First-principles data

SiMe3(OH) adsorbed on α-cristobalite SiO2(101) with 4.9 single silanols per nm², molecularly adsorbed at 0.61 per nm²
functional: r2SCAN+rVV10
remark: this method missed its lab check
adsorption energy (negative if bound): -0.93 eV